Computed values

LiCs3Si4 (Pnma); the study of doping limits (r2SCAN, against HSE06's band edges); p-type dopability limit above the valence band edge: 0.39 eV; CBM energy minus n-type Fermi-level pinning energy: 0.25 eV; lower of the two doping limits, each measured into the gap from its band edge: 0.25 eV
PbSr4O5 (I4); the study of doping limits (r2SCAN, against HSE06's band edges); p-type dopability limit above the valence band edge: 0.41 eV; CBM energy minus n-type Fermi-level pinning energy: 1.85 eV
zinc-blende CdSe; the study of doping limits (r2SCAN+rVV10, against HSE06's band edges); p-type dopability limit above the valence band edge: -0.19 eV; CBM energy minus n-type Fermi-level pinning energy: -0.88 eV
Al3GaP4 (P6_3mc); the study of doping limits (r2SCAN, against HSE06's band edges); p-type dopability limit above the valence band edge: -0.41 eV; CBM energy minus n-type Fermi-level pinning energy: -0.64 eV; larger of the doping-limit offsets E_C − E_lim(n) and E_lim(p) − E_V: -0.41 eV